## monoclinic Nb2Y2SiO9 (C2/m, no. 12), same cell size and shape as La2Nb2SiO9
GGA-PBEsol results
⟨dNN⟩: 1.883 Å
average Y-site bond length (first coordination sphere): 2.522 Å

## tetragonal ZnCuAgGeTe4 (I-4, no. 82), ε_biax = +2% in the (001) plane, all other strains zero
r²SCAN results
⟨dNN⟩: 2.640 Å
shortest bond length from Cu to its first coordination sphere: 2.587 Å
distance from copper to the furthest atom in its first coordination sphere: 2.587 Å

## rhombohedral InPdPt2Mg4 (R-3m, no. 166), same cell size and shape as Mg4Pt2PdAg
r²SCAN results
⟨dNN⟩: 2.674 Å
average nearest-neighbor distance at the 8-coordinate In site: 2.826 Å

## CsKMg2BiSb (Aem2), on the lattice of RbKMg2BiSb
HSE results
⟨dNN⟩: 3.184 Å
average Cs-site bond length (first coordination sphere): 3.933 Å

## Co3Si2 (R-3m), on the lattice of Co3Ge2
GGA-PBEsol results
⟨dNN⟩: 2.344 Å
average Si-site bond length (first coordination sphere): 2.407 Å

## LiH3NBr (P21), on the lattice of LiH3NI
HSE06+D3 results
⟨dNN⟩: 1.457 Å
average nearest-neighbor distance at the 7-coordinate Br site: 2.990 Å

## β-CuCNS (P6_3mc, no. 186), shear strain of +1.12% between the [0001] and [11-20] directions
HSE results
⟨dNN⟩: 1.476 Å
shortest bond length from S to its first coordination sphere: 1.656 Å
distance from sulfur to the furthest atom in its first coordination sphere: 1.656 Å

## monoclinic In2CdCu2Se5 (Cm, no. 8), ε_biax = +1.6% in the (001) plane, all other strains zero
r²SCAN results
⟨dNN⟩: 2.504 Å
shortest bond length from In to its first coordination sphere: 2.610 Å
distance from indium to the furthest atom in its first coordination sphere: 2.673 Å

## orpiment (As2S3) (P2_1/c, no. 14), ε_biax = +2% in the (010) plane, all other strains zero
r²SCAN+D3(BJ) results
⟨dNN⟩: 2.272 Å
shortest bond length from S to its first coordination sphere: 2.255 Å
distance from sulfur to the furthest atom in its first coordination sphere: 2.304 Å

## monoclinic Ni3PtRu2Mn2 (C2/m, no. 12), same cell size and shape as Mn2Fe2PtNi3
GGA-PBEsol results
⟨dNN⟩: 2.534 Å
average nearest-neighbor distance at the 12-coordinate Ru site: 2.543 Å

## monoclinic PbGeAl2F10 (C2, no. 5), same cell size and shape as PbGeGa2F10
GGA-PBEsol results
⟨dNN⟩: 1.889 Å
average nearest-neighbor distance at the 6-coordinate Al site: 1.863 Å

## monoclinic MnZnSnAgSe4 (C2, no. 5), ↑↑↓
GGA-PBEsol results
⟨dNN⟩: 2.507 Å

## Al3N2As (Cmc21), +2.25% biaxial strain in the (001) plane, other dimensions held
HSE results
⟨dNN⟩: 2.028 Å
shortest bond length from N to its first coordination sphere: 1.931 Å
distance from nitrogen to the furthest atom in its first coordination sphere: 1.996 Å

## rhombohedral CB4Cl6O (R3m, no. 160), shear strain of +3% between the [0001] and [11-20] directions
HSE06+D3 results
⟨dNN⟩: 1.613 Å
shortest bond length from O to its first coordination sphere: 1.132 Å
distance from oxygen to the furthest atom in its first coordination sphere: 1.132 Å

## PdNb2Te6 (C2/m), -4.5% uniaxial strain along [010], other dimensions held
r²SCAN+rVV10 results
⟨dNN⟩: 2.712 Å
shortest bond length from Pd to its first coordination sphere: 2.626 Å
distance from palladium to the furthest atom in its first coordination sphere: 2.646 Å

## Be4Zn2Se5Te (P3m1), +1% biaxial strain in the (0001) plane, other dimensions held
HSE results
⟨dNN⟩: 2.295 Å
shortest bond length from Te to its first coordination sphere: 2.398 Å
distance from tellurium to the furthest atom in its first coordination sphere: 2.640 Å